First-principles data

[scalar-relativistic r²SCAN] isolated Sb⁰–I⁰ atom pair, CM-frame energies, classical scattering off the repulsive wall of the lowest electronic state found (remark: not checked against measurements): momentum-transfer cross section (at 100 eV) = 5.99 Å², momentum-transfer cross section (at 300 eV) = 3.79 Å², momentum-transfer cross section (at 1000 eV) = 2.14 Å², momentum-transfer cross section (at 3000 eV) = 1.14 Å²
[scalar-relativistic PBE0] an isolated pair of neutral C and Mo atoms, lowest electronic state found, classical scattering by the repulsive part of the potential, by centre-of-mass energy (remark: not checked against measurements): momentum-transfer cross section (at 100 eV) = 2.39 Å², momentum-transfer cross section (at 300 eV) = 1.44 Å², momentum-transfer cross section (at 1000 eV) = 0.677 Å², momentum-transfer cross section (at 3000 eV) = 0.296 Å²
[scalar-relativistic CCSD(T)] isolated P⁰–Lu⁰ atom pair, CM-frame energies, classical scattering off the repulsive wall of the lowest electronic state found (remark: not checked against measurements; less sure, as one determinant describes the pair poorly): momentum-transfer cross section (at 100 eV) = 3.96 Å², momentum-transfer cross section (at 300 eV) = 2.44 Å², momentum-transfer cross section (at 1000 eV) = 1.26 Å²
[scalar-relativistic r²SCAN] an isolated pair of neutral Au and Tl atoms, lowest electronic state found, classical scattering by the repulsive part of the potential, by centre-of-mass energy (remark: not checked against measurements): momentum-transfer cross section (at 100 eV) = 6.19 Å², momentum-transfer cross section (at 300 eV) = 4.11 Å², momentum-transfer cross section (at 1000 eV) = 2.42 Å², momentum-transfer cross section (at 3000 eV) = 1.40 Å²
[scalar-relativistic ωB97M-V] isolated Mg⁰–Au⁰ atom pair, CM-frame energies, classical scattering off the repulsive wall of the lowest electronic state found (remark: not checked against measurements): momentum-transfer cross section (at 100 eV) = 3.95 Å², momentum-transfer cross section (at 300 eV) = 2.39 Å², momentum-transfer cross section (at 1000 eV) = 1.23 Å², momentum-transfer cross section (at 3000 eV) = 0.616 Å²
[scalar-relativistic r²SCAN] an isolated pair of neutral Sn and Pt atoms, lowest electronic state found, classical scattering by the repulsive part of the potential, by centre-of-mass energy (remark: not checked against measurements): momentum-transfer cross section (at 100 eV) = 5.66 Å², momentum-transfer cross section (at 300 eV) = 3.75 Å², momentum-transfer cross section (at 1000 eV) = 2.17 Å², momentum-transfer cross section (at 3000 eV) = 1.22 Å²
[scalar-relativistic ωB97M-V] isolated Xe⁰–Pt⁰ atom pair, CM-frame energies, classical scattering off the repulsive wall of the lowest electronic state found (remark: not checked against measurements): momentum-transfer cross section (at 100 eV) = 5.77 Å², momentum-transfer cross section (at 300 eV) = 3.87 Å², momentum-transfer cross section (at 1000 eV) = 2.27 Å², momentum-transfer cross section (at 3000 eV) = 1.27 Å²
[scalar-relativistic CCSD(T)] an isolated pair of neutral Ar and Ru atoms, lowest electronic state found, classical scattering by the repulsive part of the potential, by centre-of-mass energy (remark: not checked against measurements; less sure, as one determinant describes the pair poorly): momentum-transfer cross section (at 100 eV) = 3.89 Å², momentum-transfer cross section (at 300 eV) = 2.40 Å², momentum-transfer cross section (at 1000 eV) = 1.28 Å², momentum-transfer cross section (at 3000 eV) = 0.621 Å²